DFT results

We ran HSE06 hybrid DFT on the N vacancy (V_N) in MgGa2GeN4 (space group I-42m, #121) and found that its E(0/-1) - E_VBM is 3.22 eV and its E_CBM - E(0/-1) is 0.20 eV.

We ran r2SCAN+rVV10 with HSE06 band edges on a Mg-for-Ga substitution (Mg_Ga) in Ga4SbAs3 (space group P-43m, #215) (at the allowed chemical potentials that minimize its formation energy) and found that its formation energy at the VBM for charge state 0 is 1.00 eV and its formation energy at the VBM for charge state -1 is 1.03 eV.

We ran r2SCAN+rVV10 with HSE06 band edges on a N-for-Te substitution (N_Te) in Ca5MgTe6 (calcium magnesium telluride) (space group C2/m, #12) (4i, frac. coords. 0.26 0 0.74, growth conditions minimizing the defect's E_form) and found that its formation energy at the VBM for charge state +2 is 3.37 eV and its formation energy at the VBM for charge state -1 is 3.94 eV.

When a small hole polaron in Ba2MgAs2 (barium magnesium arsenide) (space group Cmc21, #36) is calculated with r2SCAN+rVV10 (remark: no self-trapped carrier was found), the energy gain upon self-trapping is 0.00 eV.

When a dilute F solute on B's site in Co2B (space group I4/mcm) is calculated with r2SCAN meta-GGA, the enthalpy of solution at saturation is 5.47 eV, the ΔV is 6.5 Å³ per solute atom and the magnetic moment m of the solute is 0.1 Bohr magnetons.

When the (001) facet of AgCuAl2S4 (silver copper aluminum sulfide) (space group I-42m, #121) (Ag (out of AgCu) termination above 2 S, from the bulk band edges) is calculated with HSE06 hybrid DFT, the ionization potential is 5.08 eV.

When an Al-for-Sn substitution (Al_Sn) in CdSnP2 chalcopyrite is calculated with HSE06 hybrid DFT (remark: further charges may be stable), the E(0/-1) - E_VBM is 0.03 eV and the E_CBM - E(0/-1) is 1.17 eV.

When a Ti-for-Si substitution (Ti_Si) in alpha-Si3N4 (Wyckoff position 6c at (0.08, 0.51, 0), growth conditions giving the defect its lowest formation energy) is calculated with r2SCAN with HSE06 band edges, the formation energy at the VBM for charge state 0 is 1.32 eV, the formation energy at the VBM for charge state -1 is 5.49 eV and the formation energy at the VBM for charge state -2 is 11.11 eV.